Simulation summary

Au<sub>2</sub>SnS<sub>2</sub> [P2<sub>1</sub>/c] by DFT-r2SCAN => G-modulus 4 GPa, Young's modulus 11 GPa
Mo2C8O2NCl2F2 [Amm2] by r2SCAN+rVV10 => average volume per atom 13.0 Å^3/atom
Th<sub>3</sub>Ni<sub>4</sub>In<sub>13</sub> [Pm-3n] by DFT-r2SCAN => formation enthalpy -0.35 eV per atom
Ag<sub>3</sub>GeS<sub>4</sub> [I-42m] by r2SCAN+rVV10 => K<sub>0</sub> 67 GPa
ZnAl<sub>4</sub>As<sub>4</sub>Se [R3m] by DFT-r2SCAN => K<sub>0</sub> 73 GPa
MgSb2Se2S2 [C2/m], (001) surface by DFT-r2SCAN => ionization potential 5.54 eV
Y<sub>3</sub>Se<sub>4</sub> [Cmmm] by r2SCAN+rVV10 => net magnetic moment μ 0.00 μB per atom
Cs<sub>2</sub>SnTe<sub>4</sub> [C2] by DFT-r2SCAN => electronic contribution to the dielectric constant from r2SCAN 5.47
ordered In<sub>0.75</sub>Al<sub>0.25</sub>N [I-42m] by r2SCAN+rVV10, at 300 K with vibrations => vibrationally corrected r²SCAN volume at 300 K 14.11 Å^3/atom
Bi(CO<sub>3</sub>)F [Amm2] by rev-vdW-DF2 => net magnetic moment μ 0.00 μB per atom
LiCuMgGeTe4 [I-4] by DFT-HSE06 => calculated electronic band gap 1.42 eV
Pt<sub>2</sub>SiS<sub>6</sub> [C2/m] by r2SCAN+rVV10 => G-modulus 31 GPa, Young's modulus 76 GPa
Fe<sub>3</sub>GePo<sub>2</sub> [P6<sub>3</sub>/mmc] by DFT-r2SCAN => formation enthalpy 0.02 eV per atom
Hf<sub>2</sub>CI<sub>2</sub> [P-3m1] by r2SCAN+D4 => theoretical density 9.16 g cm⁻³, decomposition energy ΔE<sub>d</sub> (compound minus competing phases) 71 meV atom⁻¹, electronic DOS g(E<sub>F</sub>) 0.13 per eV per atom
Os<sub>3</sub>Al<sub>2</sub>Ge<sub>3</sub> [P-4n2] by DFT-HSE06 => calculated electronic band gap 1.31 eV
Lu3Ga2Al3O12 [Ia-3d] by r2SCANh => ε(0) 12.1